Computed values

- bare amorphous InGaZnO4, surface Ga atom (bonded to 4 O, and to N of the adsorbate; 2.0 Å below the adsorbate-free surface's top heavy atom) beside intact adsorbed Zr(NMe2)4, coverage 0.86 per nm²: HSE06 ΔSCF on r2SCAN+rVV10 geometries (remark: its lab check passed, but had no case like this; one small patch, and a learned potential made the glass; partly dissociated, with a bond stretched by over 18%) Ga 2p3/2 relative binding energy (substrate line set to zero) 0.04 eV
- cubic InSb [F-43m], coherent (111) twin boundary, a rotation twin, under 3% tensile strain along the plane's normal, counting the work against that constant stress, repeated every 35 Å: TASK on r2SCAN geometries (remark: not checked against measurements; a shift away from the gap comes only from the repetition) calculated bandgap narrowing -0.007 eV, valence-band offset relative to the perfect crystal (positive when the edge is higher) 0.003 eV, E_CBM − E_CBM(perfect crystal) 0.010 eV
- gas-phase reaction CoCp(chd) → CoCp + chd, chd: 1,3-cyclohexadiene: PBE0-D3(BJ) (remark: not checked against measurements) reaction enthalpy for bond cleavage at 298 K 232.0 kJ mol⁻¹, molar reaction entropy Δ_rS_m at 298 K and 1 bar 191 J/(mol K)
- e + ZrF4(AsH3) → F + ZrF3(AsH3)+ + 2e (dissociative ionization, gas phase): B2GP-PLYP-D3(BJ)//ωB97X-D3(BJ) (remark: not checked against measurements) 0 K thermochemical limit for the reaction 12.93 eV
- gas-phase reaction AuMe3(PMe3) + HF → AuMe2F(PMe3) + CH4: transition-state theory on PBE0-D3(BJ) (remark: not checked against measurements; the barrier from the reactants' complex may be much higher) log10 k_eff (s⁻¹) per molecule at 100 Pa co-reactant pressure and 200 °C -3.7, log10 k_eff (s⁻¹) per molecule at 100 Pa co-reactant pressure and 300 °C -2.6, log10 k_eff (s⁻¹) per molecule at 100 Pa co-reactant pressure and 400 °C -1.8
- amorphous silicon oxyfluoride (SiOF) whose F atomic fraction is 7% (represented by Si36F8O68), reaction Si-F + HBr → Si-Br + HF of one molecule with one Si-F bond, at one 1.58 Å bond picked as typical, with the attacked Si bonded to F at 1.58, O at 1.60, O at 1.60 and O at 1.63 Å, and the leaving F to 1 Si: rev-vdW-DF2 on r2SCAN+rVV10 geometries (remark: the same calculation in r2SCAN+rVV10 missed its lab check on reaction energies; the glass is a bond-switching model) energy change on reaction (starting from the free gas and the empty glass, by-product lost to the gas phase, negative if energetically favoured) 0.72 eV
- β-Si3N4 [P63/m], interstitial As, charge +2, 1 unpaired electron, no free-carrier scattering, 1e20 defects/cm³, averaged over directions: r2SCAN + T-matrix and Boltzmann transport (remark: this method missed its lab check on dopants that give free carriers; the defect's scattering is probably a little low; leaves out scattering by the defect's spin or reorientation; this method makes the pure crystal's conductivity far too high; a defect's relative effect may be much too large; rough, as an atom is too loosely held to be harmonic) reduction in lattice thermal conductivity at 300 K 40 %
- W (110), bare, reaction MoOCl4 → MoOCl3* + Cl* at a full inhibitor layer of butanethiol (bound by BuSH → C4H9* + S* + ½ H2; 2.7 per nm²), less one molecule per cell,, 1.48 nm² cell, gas at 10 Pa: transition-state theory on rev-vdW-DF2//r2SCAN+rVV10 (remark: not checked against measurements; other bonds change too; the product can fall back, so it assumes a further step that takes 1 s; with estimated vibrations) log10 of the net rate per site in s⁻¹ at 250 °C, ignoring competing reactions 4.1, log10 of the net rate per site in s⁻¹ at 400 °C, ignoring competing reactions 3.7, log10 of the net rate per site in s⁻¹ at 550 °C, ignoring competing reactions 3.2
- the aqueous cleavage of the Si-Si bond of SiH(OH)-SiH2 in the ring SiH(OH)(SiH2)3 (a cluster model of amorphous silicon) by F⁻, 3 further explicit waters, etchant at 1 mol/L, associative path: ωB97M-V/SMD//B3LYP-D4 (remark: this method missed its lab check) electronic energy of the reactant complex relative to the isolated reactants -46.3 kJ mol⁻¹, ΔE‡_el (separated reactants → TS1, Si-F bond formation) -36.9 kJ mol⁻¹, electronic energy of the first intermediate (adduct) relative to the separated reactants -53.1 kJ mol⁻¹, electronic energy of TS2 (Si–Si bond cleavage) relative to separated reactants -55.0 kJ mol⁻¹, electronic energy of the second intermediate (bond cleaved, new group on the central atom) relative to the separated reactants -83.1 kJ mol⁻¹, ΔE_el of the H-transfer transition state TS3 vs. separated reactants -48.6 kJ mol⁻¹
- the gas-phase dissociative electron attachment e⁻ + LaCl3(SMe2) → LaCl3⁻ + Me2S: r2SCAN-D4//ωB97X-D3(BJ) (remark: not checked against measurements) 0 K thermochemical limit for the reaction -0.43 eV
- amorphous indium gallium zinc oxide with an atomic ratio of In:Ga:Zn = 1:1:4, O atom (neighbours Ga at 1.86 Å (which has 4 O), Zn at 2.07 Å (4 O), Zn at 2.09 Å (4 O), In at 2.19 Å (5 O); 2.15 Å from the defect) at an O vacancy (charge 0; the missing O was bonded to 1 In, 1 Ga and 1 Zn; nearest metals In at 1.9 Å, Zn at 2.0 Å, Ga at 2.0 Å, Zn at 3.2 Å and Zn at 3.3 Å), 1 eV broadening, energy scale calibrated to ZnO's measured peak: r2SCAN with half a core hole (remark: such values missed their lab check; a learned potential made the glass; it may ionize in a larger cell) oxygen K-edge XAS onset (0.25 Mb cross-section threshold) 531.50 eV, E_centroid (O K-edge XAS, 528–548 eV) 538.84 eV, O K-edge XAS peak position (1st of 3 peaks) 534.3 eV, photon energy of O K-edge absorption peak 2 of 3 539.1 eV, E_peak (O K-edge absorption, peak 3 of 3) 542.0 eV
- Cu (111), bare, reaction RuO4 → RuO3* + O* at a full inhibitor layer of acetylacetone (enol) (bound by Hacac → C5H7O2* + ½ H2; 2.7 per nm²), less one molecule per cell,, 1.48 nm² cell, gas at 10 Pa: transition-state theory on r2SCAN+rVV10 (remark: not checked against measurements; the product can fall back, so it assumes a further step that takes 1 s; with estimated vibrations) log10 of the net rate per site in s⁻¹ at 150 °C, ignoring competing reactions -6.1, log10 of the net rate per site in s⁻¹ at 250 °C, ignoring competing reactions -4.8, log10 of the net rate per site in s⁻¹ at 350 °C, ignoring competing reactions -3.9
- hydrogen-terminated germanium (100)-(2×1) with one hydrogen atom at each end of every dimer, band of the symmetric C-H stretch of CH3 bonded to C (3 modes per cell) at the reacting site after the step Ge-H* + Hf(NEtMe)4 → Ge-Hf(NEtMe)3* + HNEtMe, 1.3 nm² cell: r2SCAN+rVV10 (remark: the product may have lower forms) intensity-weighted band center in the harmonic approximation 3018 1/cm, ν_anh (Morse estimate) 2888 1/cm, harmonic wavenumber ν̃ of the deuterated analogue (D instead of H) 2167 1/cm
- the gas-phase dissociation Ru(allyl)Cl(CO)3 → Ru(allyl)(CO)3 + Cl: PBE0-D3(BJ)//ωB97X-D3(BJ) (remark: not checked against measurements) bond dissociation energy at 0 K 3.42 eV
- Ga-doped rutile TiO2 with 2 Ga replacing Ti and 1 O vacancy per 8 formula units, lowest arrangement found, (110) film clamped to the lattice of SnO2, space group P1, the ideal rutile cell's axes a ≤ b, single domain at 0 K and fixed strain: PBEsol (remark: the same calculation in r2SCAN+rVV10 missed its lab check; for one orientation of the dopants; the cell is polar, so this may be a frozen ferroelectric's response; r2SCAN+rVV10 missed a lab check of how strain shifts anatase's soft mode; undoped rutile TiO2 comes out much too soft) change in out-of-plane polarization from 0 to 1 MV/cm, for the softer sign of the field 2.99 μC/cm2, energy density ∫E dP on charging to 1 MV/cm in the softer of the two out-of-plane directions 1.48 J/cm³
- (110) surface of molybdenum with a 2×1 superstructure of oxygen in threefold hollows at half-monolayer coverage, Mo atom (in C5MoO5; bonded to 5 C, and to O of the surface) of reacted Mo(CO)6 (split into C5MoO5 (on Mo and O) and CO (on Mo)), coverage 0.89 per nm²: PBEsol ΔSCF on r2SCAN+rVV10 geometries (remark: its lab check passed, but had no case like this; other products may be lower; less sure for a transition metal in a compound) Mo 3d5/2 binding energy (referenced to the Fermi level, calibrated to one measured line) 228.16 eV, Mo 3d5/2 relative binding energy (substrate line set to zero) 0.26 eV
- unsupported 8-cation-layer ZrO2 (112) slab cleaved from the tetragonal P42/nmc phase, indexed on a 3.6 × 3.6 × 5.2 Å cell, with 1 H2O taken up on each face per 37 Å² cell: LDA on r2SCAN+rVV10 geometries (remark: not checked against measurements) ΔE_bulk of the parent phase relative to the m-phase (P21/c) 54.7 meV per cation
- bare Ru(0001), F atom (bonded to C) of intact adsorbed CF2, coverage 0.99 per nm²: PBEsol ΔSCF on r2SCAN+rVV10 geometries (remark: not checked against measurements) F 1s CLS vs. C-bonded F in gas-phase CF2 (WF of the adsorbate-free surface added) -4.77 eV
- gas-phase dissociation AlH2(OEt) → AlH2 + OEt: PBE0-D3(BJ)//ωB97X-D3(BJ) (remark: not checked against measurements; a structure keeps a stray imaginary mode) bond dissociation energy at 0 K 4.62 eV
- Si (Fd-3m) with N on 1.56% of the Si sites (7.7×10²⁰ cm⁻³), periodic array of neutral dopants, at the undoped r2SCAN lattice, site symmetry 3m, no spin-orbit coupling: TASK on r2SCAN geometries (remark: not checked against measurements; another form is close in energy, and other methods may prefer it; one dopant per cell can't show mixed charge states) number of free carriers per dopant atom in the host bands 0.00
- C15 TaBe2, r2SCAN structure: PBEsol average Fermi velocity 3.37 ×10⁵ m/s
- zinc-blende AlAs [F-43m], Al vacancy (VAl), in its lowest form at each charge: r²SCAN (remark: the spin is unsure; not checked against measurements) principal value of the isotropic elastic dipole tensor, P, for q = 0 (positive = expansive) -2.4 eV
- In-Ga-O in the amorphous phase (In:Ga at. ratio 1:1), In atom (bonded to 5 O; 3.65 Å from the defect) at an O vacancy (charge +2; the missing O was bonded to 2 In and 1 Ga; nearest metals In at 2.2 Å, In at 2.2 Å, Ga at 2.3 Å, Ga at 3.5 Å and Ga at 3.5 Å): r²SCAN (remark: such values missed their lab check, which had only other elements; a learned potential made the glass) nuclear quadrupole interaction constant C_Q(¹¹⁵In) -218 MHz, η_Q 0.60
- gaseous Zn(Me-amd)2, name: bis(N,N'-dimethylacetamidinato)zinc: binary-encounter-Bethe (BEB) theory on Hartree-Fock orbitals with an ωB97M-V threshold (remark: not checked against measurements) k_iz (Maxwellian, T_e = 2 eV) 1.6e-15 m³/s, k_iz (Maxwellian, T_e = 3 eV) 8.5e-15 m³/s, k_iz (Maxwellian, T_e = 5 eV) 4.5e-14 m³/s, k_iz (Maxwellian, T_e = 10 eV) 2.1e-13 m³/s
- cubic MgO [Fm-3m], Li in an interstitial position (Li_i), in the lowest form on its migration path: PBEsol (remark: not checked against measurements) V_rel (q = +1, E_F = VBM) 9.2 Å³, relaxation volume in charge state +1 with the Fermi level at the conduction band minimum 18.9 Å³
- Ti adatom on a free-standing 1T-PtSe2 monolayer with a nearest-neighbour Se divacancy across the layer, one vacancy in the top and one in the bottom face: HSE06+rVV10 on r2SCAN+rVV10 geometries (remark: the same calculation in r2SCAN+rVV10 missed its lab check; a lower state that displaces an atom of the sheet isn't counted) −ΔE_ads at the most stable site, relative to the free atom 6.13 eV
- isolated neutral V–Nb diatomic system, lowest electronic state found, the interaction energy over the bare nuclei's repulsion: scalar-relativistic r2SCAN (remark: not checked against measurements; r2SCAN's free V atom has a configuration that isn't the lowest in CCSD(T)) screening function at an interatomic distance of 1.5 Å 0.000312, screening function at an interatomic distance of 1.6 Å -3.08e-05, screening function at an interatomic distance of 1.8 Å -0.000296
- amorphous indium gallium zinc oxide with an atomic ratio of In:Ga:Zn = 4:2:3, Zn atom (bonded to 5 O at 1.96 to 2.15 Å), defect-free, quenched sample 6: LAK on r2SCAN geometries (remark: such values missed their lab check; a learned potential made the glass) ⁶⁷Zn C_Q 26.0 MHz
- wurtzite GaN co-doped with Zn (8.33% of cation sites) and Ge (8.33% of cation sites), stress-free, one quasi-random Ga40Zn4Ge4N48 cell, single domain: PBEsol (remark: the same calculation in r2SCAN+rVV10 missed its lab check) d33 piezoelectric coefficient 2.7 pm/V, d31 piezoelectric coefficient -1.5 pm/V, d15 piezoelectric coefficient -3.2 pm/V, piezoelectric strain coefficient d33,f of a laterally clamped film, along c 1.96 pm/V
- α-cristobalite SiO2(101) with 4.9 single silanols per nm², O atom (in C9H17HfN2O3; bonded to 2 O) of the adsorbed product of the step O-Hf(C5H5)(NMe2)2* + O3 → O-Hf(NMe2)2(C5H5O3)* (earlier: HfCp(NMe2)3 binds at O-H and loses NMe2 as HNMe2), coverage 0.61 per nm²: r2SCAN ΔSCF on r2SCAN+rVV10 geometries (remark: not checked against measurements; the product may have lower forms; less sure, as electrons probably drifted into a level that the hole pulls down) core-level O 1s binding-energy shift (relative to O bonded to 2 O in gaseous O3) -7.35 eV, final-state (screening) part of the O 1s shift (relative to O bonded to 2 O in gaseous O3) -2.48 eV
- H⁺ loss from the rearranged gas-phase ZrH2F2⁺ ion to give ZrHF2: ωB97M-V//ωB97X-D3(BJ) (remark: not checked against measurements) D(0 K) 7.98 eV
- hydroxylated (0001) surface of α-Al2O3, carrying 15.3 bridging OH per nm², with 5.8 HCl per nm² adsorbed, reaction HCl(g) → HCl(surface, split or whole), 1.37 nm² cell: rev-vdW-DF2//r2SCAN+rVV10 (remark: not checked against measurements) mean reaction energy between zero coverage and this coverage -0.65 eV, average reaction energy from 4.4 per nm² to this coverage -0.56 eV